DFT results

Compound  Symmetry  Functional  Mean distance from Ni to its 8 nearest neighbours [Å]
Nb8Mo6FeNi  Fmmm  DFT (PBEsol)  2.718
Al3Ni3Co2  #38  DFT (PBEsol)  2.478
Al3Ni4Co  #65  DFT (PBEsol)  2.487
Ni5CoFeHf2  #2  r2SCAN meta-GGA  2.527